## 4H-SiC (P63mc), Ge on Si's site next to a vacancy of C, 4H polytype, charge +1, spin 1/2, on the hexagonal site of Si and the quasi-cubic site of C, about Cs symmetry, nucleus: C with 4 Si at 1.86 to 1.89 Å, 1.86 Å from the atom with the most spin, mean of 2 alike
DD-PBE0 on HSE06 geometries results
isotropic ¹³C hyperfine coupling a: 14.5 MHz
axial ¹³C hyperfine coupling b (A∥ = a + 2b): 2.48 MHz
net spin on the atom (in its Voronoi cell): 0.026 electrons

## initially bare bixbyite In2O3(111), after replacing 10.1 O per nm² by S, reaction O(surface) + 1/2 S2(g) → S(surface) + 1/2 O2(g), 1.78 nm² supercell
rev-vdW-DF2//r²SCAN+rVV10 results
remark: not checked against measurements; a rebuilt layer, which a real surface needn't reach
mean reaction energy (from zero up to this coverage): 1.04 eV

## non-crystalline InGaZnO4, Zn atom (neighbours O at 2.08, 2.13, 2.15 and 2.15 Å; H at 1.58 Å; nearest metal Zn at 2.73 Å; 1.58 Å from the defect) at an O vacancy holding one H (charge -1; as H on metal; the missing O was bonded to 1 In and 3 Zn; nearest metals In at 1.4 Å, Zn at 2.2 Å, Zn at 2.4 Å, Zn at 3.0 Å and In at 3.2 Å)
r2SCAN meta-GGA results
remark: not checked against measurements; a learned potential made the glass; metals trap two of the electrons, and in HSE06 such forms are almost never as stable as charge +1; includes a lasting rearrangement of the glass; without the cell's charged background, about 0.2 eV higher per unit of positive charge; with the core hole its sign may differ
initial-state Zn 1s binding-energy shift (relative to its element's mean in the defect-free film): 0.65 eV
initial-state Zn 1s binding-energy shift (relative to the same atom without the defect): 0.37 eV

## wurtzite ZnO (P63mc), As on O's site, charge 0, spin 1/2, about Cs symmetry, nucleus: O with 4 Zn at 1.96 to 1.98 Å, 3.32 Å from the atom with the most spin, mean of 2 alike
HSE06 hybrid DFT results
principal ¹⁷O hyperfine value (smallest in size): -8.11 MHz
principal ¹⁷O hyperfine value (middle in size): -8.31 MHz
principal ¹⁷O hyperfine value (largest in size): -22.4 MHz
core-polarization part of the isotropic ¹⁷O hyperfine coupling: 3.78 MHz

## NH2- and NH-terminated a-Si3N4 (rearranged structure), one impact of a neutral 25 eV Ar atom, incident along the normal, aimed at a point 0.1 Å from the highest Si atom, on a line that passes 0.60 Å from H 0.7 Å above the top and 0.66 Å from N at the top, slab at 0 K, depths below the host's highest atom, negative above it
r²SCAN molecular dynamics results
remark: one trajectory, not a mean; a learned potential made the glass
depth of the projectile (at 36.8 fs): -0.54 Å
depth of the projectile (at 50.7 fs): 0.01 Å
depth of the projectile (at 80.8 fs): 0.23 Å
depth of the projectile (at 108.7 fs): -0.01 Å
depth of the projectile (at 153.9 fs): -0.64 Å
depth of the projectile (at 174.7 fs): -0.98 Å

## bare copper(111), (cyclopentadienyl)tris(dimethylamido)hafnium adsorbed on a full inhibitor layer of 1-octanethiol (bound by OctSH → C8H17S* + ½ H2; 6.1 per nm²), surface cell area 1.48 nm²
r²SCAN+rVV10 results
remark: not checked against measurements
molecular adsorption energy (negative if bound): -0.48 eV

## low quartz (SiO2), F_{O}–F_{i} pair, most stable geometry for each charge state
HSE06 hybrid DFT results
remark: the pair may not be bound; not checked against measurements
change in formation energy at a hydrostatic volume change of -1.5% (charge -2, Fermi level at the valence band top): 71 meV
change in formation energy at a hydrostatic volume change of +1.5% (charge -2, Fermi level at the valence band top): -78 meV
change in formation energy at -2% biaxial strain in the (001) plane (charge -2, Fermi level at the valence band top): 189 meV
change in formation energy at +2% biaxial strain in the (001) plane (charge -2, Fermi level at the valence band top): -186 meV
change in formation energy at -1% strain under uniaxial stress along [100] in the most favourable orientation (charge -2, Fermi level at the valence band top): 38 meV
change in formation energy at +1% strain under uniaxial stress along [100] in the most favourable orientation (charge -2, Fermi level at the valence band top): -75 meV

## clean Si(001)-(2×1) with one subsurface Sn atom just below the reaction site, reaction BH3(g) → BH2* + H* (dissociative adsorption) at the two atoms of one dimer (bare Si and bare Si), 2.36 nm² supercell
rev-vdW-DF2//r²SCAN+rVV10 results
remark: r2SCAN+rVV10 missed its lab check on barriers
activation barrier (from the adsorbed state): 0.07 eV
transition-state energy (relative to the separated reactants): -1.84 eV
reverse barrier: 0.04 eV

## Al (Fm-3m, No. 225), La on Al's site at the intrinsic stacking fault on (111)
r²SCAN (VASP) results
Bader charge of La (on the site nearest the fault plane): 0.6 e
shortest La-Al distance (on the site nearest the fault plane): 2.980 Å
displacement of La off its site (on the site nearest the fault plane): 0.09 Å
Bader charge of La (far from the fault): 0.5 e
shortest La-Al distance (far from the fault): 2.969 Å
displacement of La off its site (far from the fault): 0.00 Å

## gas-phase abstraction pathway from ZnCl2 + CH3 to ZnCl + CH3Cl
transition-state theory with Eckart tunneling on ωB97M-V//ωB97X-D3(BJ) results
log10 of the rate constant in cm³ molecule⁻¹ s⁻¹ (100 °C, high-pressure limit): -25.7
log10 of the rate constant in cm³ molecule⁻¹ s⁻¹ (200 °C, high-pressure limit): -22.7
log10 of the rate constant in cm³ molecule⁻¹ s⁻¹ (300 °C, high-pressure limit): -20.7
log10 of the rate constant in cm³ molecule⁻¹ s⁻¹ (400 °C, high-pressure limit): -19.3

## gaseous ZnF, name: zinc monofluoride
binary-encounter-Bethe (BEB) theory on Hartree-Fock orbitals with an ωB97M-V threshold results
remark: not checked against measurements
electron-impact ionization rate coefficient (Maxwellian electrons, kT = 2 eV): 1.1e-16 m³/s
electron-impact ionization rate coefficient (Maxwellian electrons, kT = 3 eV): 8.1e-16 m³/s
electron-impact ionization rate coefficient (Maxwellian electrons, kT = 5 eV): 4.8e-15 m³/s
electron-impact ionization rate coefficient (Maxwellian electrons, kT = 10 eV): 2.4e-14 m³/s

## dissociative electron attachment to gas-phase SbHCl yielding SbH⁻ + Cl
PBE0-D3(BJ)//ωB97X-D3(BJ) results
remark: not checked against measurements
thermochemical threshold energy at 0 K: 1.93 eV

## O vacancy with added 2 H near the interface of orthorhombic Hf0.5Zr0.5O2(100) on amorphous SiO2, d = 0.7 Å from interface 1, in the o-Hf0.5Zr0.5O2 region
r2SCAN meta-GGA results
remark: one site in one model; this method missed its lab check
O-H bond length (charge state +2): 0.964 Å
harmonic O-H stretch wavenumber (charge state +2): 3778 cm-1
anharmonic O-H stretch wavenumber (charge state +2): 3604 cm-1
harmonic O-D stretch wavenumber (charge state +2): 2751 cm-1
anharmonic O-D stretch wavenumber (charge state +2): 2658 cm-1

## indium gallium oxide (amorphous, 1 In per 5 Ga), Ga atom (bonded to 4 O; 3.72 Å from the defect) at interstitial H (charge -1; as a hydroxyl; nearest metals Ga at 2.5 Å, Ga at 2.5 Å, Ga at 2.7 Å, Ga at 3.0 Å and Ga at 3.1 Å)
HSE06 on r²SCAN geometries results
remark: such values missed their lab check; a learned potential made the glass; metals trap two of the electrons, and in HSE06 such forms are almost never as stable as charge +1; includes a lasting rearrangement of the glass
quadrupole coupling C_Q of ⁷¹Ga: 14.9 MHz

## an isolated pair of neutral Li and Ar atoms, lowest electronic state found, relative to the separate atoms
scalar-relativistic Hartree-Fock results
remark: not checked against measurements
interaction energy (3.25 Å apart): 0.117 eV

## the gas-phase dissociation FCN⁻ → CF⁻ + N, parent molecule: cyanogen fluoride
ωB97M-V//ωB97X-D3(BJ) results
remark: not checked against measurements
dissociation energy at 0 K: 7.15 eV

## an extra Na atom in amorphous InGaZnO4, charge +1, mean over cells
DD-PBE0 on r²SCAN geometries results
remark: not checked against measurements; a learned potential made the glass
barrier to migrate 10 Å from its lowest site: 2.08 eV

## a free-standing (001) film of 4 cation layers cut from tetragonal (P42/nmc) HfO2, indexed on a 3.6 × 3.6 × 5.2 Å cell, in-plane lattice relaxed, with areas as cut, bare
r²SCAN+rVV10 results
remark: this method missed its lab check; the film left that phase as it relaxed, and what it became depends on the search
change from the bulk in the spacing between cation layers 1 and 2 (counted from the surface, mean of both faces): -5.6 %
change from the bulk in the spacing between cation layers 2 and 3 (counted from the surface, mean of both faces): 6.6 %

## model native oxide of Cu: Cu2O(100), bridging OH coverage 5.6 per nm², reaction [C4H9O3P]H* + Hf(NMe2)4 → [C4H9O3P]Hf(NMe2)3* + HNMe2 (Hf(NMe2)4 = tetrakis(dimethylamido)hafnium) at a full inhibitor layer of butylphosphonic acid (bound by BuPO3H2 + OH* → PC4H10O3* + H2O; 5.6 per nm²), less one molecule per cell,, surface cell area 1.43 nm²
optB88-vdW//r²SCAN+rVV10 results
remark: not checked against measurements; a surface atom is drawn up, over an unknown barrier; its electronic state is in doubt; other bonds change too; the reference layer relaxed to a lower form
reaction energy (from the separated reactants to the adsorbed products): -0.78 eV
reaction energy (from the separated reactants to the separated products): -0.21 eV

## isolated neutral Ru–Ag diatomic system, lowest-energy state found, with respect to the isolated atoms
scalar-relativistic Hartree-Fock results
remark: not checked against measurements
interaction energy (1.4 Å apart): 40.36 eV
interaction energy (1.5 Å apart): 27.86 eV
interaction energy (1.6 Å apart): 19.39 eV
interaction energy (1.8 Å apart): 8.894 eV
interaction energy (2 Å apart): 3.776 eV
interaction energy (2.2 Å apart): 1.370 eV

## reaction SiClI* → SiCl* + I* on MnP-type RhSi(011)
non-spin-polarized r²SCAN+rVV10//rev-vdW-DF2 results
remark: the same calculation in rev-vdW-DF2 missed its lab check; these minima needn't be the lowest
forward barrier from the local minimum just before the transition state: 0.361 eV
reverse barrier from the local minimum just after the transition state: 0.390 eV

## gas-phase ion-pair formation e⁻ + VO(OiPr)2 → V(OiPr)2⁺ + O⁻ + e⁻
PBE0-D3(BJ)//ωB97X-D3(BJ) results
remark: not checked against measurements
thermochemical threshold energy at 0 K: 11.24 eV

## one additional Sn atom in an amorphous SiOₓ network with x = 1.5, EF = E_CBM − Eg/2
r²SCAN+rVV10 on r²SCAN geometries results
remark: not checked against measurements; the glass is a bond-switching model; no lower charge was tried
most stable charge state: 0.00 e

## hydroxylated monoclinic ZrO2 (-111) surface with a bridging OH density of 4.5 nm⁻², HfCl4 adsorbed on a full inhibitor layer of bis(dimethylamino)dimethylsilane (bound by SiMe2(NMe2)2 + H* → SiC4H12N* + C2H7N; 2.3 per nm²), surface cell area 1.33 nm²
r²SCAN+rVV10 results
remark: not checked against measurements; the reference layer relaxed to a lower form
molecular adsorption energy (negative if bound): -0.37 eV